At the r2SCAN meta-GGA level, MgHfN2 (magnesium hafnium nitride) (Pnma) shows an effective electron mass in the b direction of 0.35 mₑ, an effective mass of electrons along the crystallographic a axis of 0.77 mₑ and an electron effective mass m_e* along the c direction of 1.0 mₑ.

According to r2SCAN meta-GGA, BaHg2TcF8 (P-1) has an electron effective mass at 4° from [1−10] of 17 mₑ and an electron effective mass along a direction 20° from [001] of 48 mₑ.

According to r2SCAN meta-GGA, Rb3PtH5 (rubidium platinum hydride) (P4/mbm) has an electron effective mass in the ab plane of 1.4 mₑ and an electron effective mass m_e* along the c direction of 0.86 mₑ.

According to r2SCAN+rVV10, C8H8N2O2S4Zn (P-1) has an electron effective mass at 20° from the normal to the ac plane of 3.7 mₑ, an electron effective mass at 25° from [101] of 12 mₑ and an electron effective mass at 11° from [1−1−1] of 14 mₑ.

At the r2SCAN+rVV10 level, C7NClF4 (Pca21) shows an effective mass of electrons along the crystallographic a axis of 3.0 mₑ, an electron effective mass m_e* along the c direction of 4.1 mₑ and an effective electron mass in the b direction of 5.1 mₑ.

According to r2SCAN+U, NiCo3O8 (nickel cobalt oxide) (Cmc21) has an effective mass of electrons along the crystallographic a axis of 2.6 mₑ and an electron effective mass m_e* along the c direction of 9.0 mₑ.

According to r2SCAN+U, CoV3O8 (cobalt vanadium oxide) (P1) has an electron effective mass at 12° from [110] of 7.7 mₑ, an electron effective mass at 10° from [1−11] of 15 mₑ and an electron effective mass at 14° from [1−1−1] of 32 mₑ.

At the r2SCAN meta-GGA level, Li2LaPuO2Se2 (P4mm) shows an electron effective mass in the ab plane of 4.5 mₑ.

At the r2SCAN meta-GGA level, Ag2SiP2 (I-42d) shows an electron effective mass in the ab plane of 0.15 mₑ and an electron effective mass m_e* along the c direction of 0.64 mₑ.

According to r2SCAN+rVV10, HgH4TeO6 (Pna21) has an effective electron mass in the b direction of 0.38 mₑ, an effective mass of electrons along the crystallographic a axis of 0.56 mₑ and an electron effective mass m_e* along the c direction of 0.58 mₑ.

At the r2SCAN+rVV10 level, C9H20Cl4N4O2Si (P21) shows an electron effective mass at 15° from [101] of 2.4 mₑ and an electron effective mass at 11° from [10−1] of 4.1 mₑ.

At the r2SCAN+rVV10 level, SrCa5Br12 (strontium calcium bromide) (C2/m) shows an effective electron mass in the b direction of 0.74 mₑ, an effective mass of electrons along the crystallographic a axis of 0.74 mₑ and a m_e* (⊥ ab) of 2.5 mₑ.

According to r2SCAN+U, Ca4Mn4O11 (calcium manganese oxide) (P21) has an effective mass of electrons along the crystallographic a axis of 0.62 mₑ, an electron effective mass m_e* along the c direction of 2.1 mₑ and an effective electron mass in the b direction of 2.3 mₑ.

At the r2SCAN+rVV10 level, In3I2Cl (I4/mmm) shows an electron effective mass in the ab plane of 0.47 mₑ and an electron effective mass m_e* along the c direction of 0.37 mₑ.

At the r2SCAN+U level, NiVO4 (nickel vanadium oxide) (Cm) shows an electron effective mass along a direction 4° from [001] of 1.1 mₑ, an effective electron mass in the b direction of 5.9 mₑ and a conduction-band effective mass 4° off the bc-plane normal of 8.8 mₑ.

At the r2SCAN meta-GGA level, K5PaO5 (potassium protactinium oxide) (C2/m) shows an effective electron mass in the b direction of 0.70 mₑ, an electron effective mass along a direction 8° from [001] of 0.88 mₑ and a conduction-band effective mass 8° off the bc-plane normal of 1.1 mₑ.